Simulation summary

scheelite-type LuVO4 (I41/a), interstitial H, in the growth that favours it most by r2SCAN with HSE06 band edges -> ΔE_f(q = +1) with the Fermi energy at the VBM -1.67 eV, ΔE_f(q = 0) with the Fermi energy at the VBM 1.28 eV, ΔE_f(q = -1) with the Fermi energy at the VBM 6.28 eV